When orthorhombic Hf₃Pd₂N in No. 65 is calculated with r2SCAN meta-GGA, the shortest Hf–N bond length is 2.27 Å and the shortest Hf–Pd bond length is 2.60 Å.
We ran r2SCAN+rVV10 on monoclinic Cs₃ThPu₂Te₆ in No. 12 and found that its shortest Th–Te bond length is 3.15 Å, its shortest Pu–Te bond length is 3.21 Å and its shortest Cs–Te bond length is 3.78 Å.
When orthorhombic Ca₃Ag in No. 62 is calculated with r2SCAN meta-GGA, the shortest Ca–Ag bond length is 3.04 Å.
We ran r2SCAN meta-GGA on AuRh2Se4 in Fd-3m and found that its shortest Rh–Se bond length is 2.49 Å and its shortest Au–Se bond length is 2.54 Å.
When ScZrFe2Ge2C in Cm is calculated with r2SCAN meta-GGA, the shortest Fe–C bond length is 1.85 Å, the shortest Fe–Ge bond length is 2.39 Å, the shortest Zr–C bond length is 2.39 Å and the shortest Sc–C bond length is 2.43 Å.
When monoclinic Y₃Te₂Se in No. 12 is calculated with r2SCAN+rVV10, the shortest Y–Se bond length is 2.83 Å and the shortest Y–Te bond length is 3.02 Å.
We ran r2SCAN+rVV10 on triclinic K₂TiTe₂Se in No. 2 and found that its shortest Ti–Se bond length is 2.44 Å, its shortest Ti–Te bond length is 2.55 Å and its shortest K–Te bond length is 3.48 Å.
When orthorhombic CoNiSi in No. 62 is calculated with r2SCAN meta-GGA, the shortest Ni–Si bond length is 2.29 Å and the shortest Co–Si bond length is 2.32 Å.